Calculated properties

compound, symmetry, system, method, remark, result
ordered PbZr0.5Ti0.5O3, R3m, "Be substitutional on Pb, on the 3a site with 9 O neighbours at a mean 2.77 Å", HSE06 hybrid DFT, this charge state isn't settled, "distance from the Be atom to its nearest neighbour, O (charge +3) 1.62 Å; displacement of the Be atom from the lattice site (charge +3) 1.07 Å; distance from the Be atom to its nearest neighbour, O (charge 0) 1.55 Å; displacement of the Be atom from the lattice site (charge 0) 1.46 Å; distance from the Be atom to its nearest neighbour, O (charge -1) 1.55 Å; displacement of the Be atom from the lattice site (charge -1) 1.45 Å"
hexagonal lanthanum oxide, P-3m1, Be substitutional on La, DD-RSH-CAM, -, "distance from the Be atom to its nearest neighbour, O (charge -1) 1.58 Å; displacement of the Be atom from the lattice site (charge -1) 1.19 Å"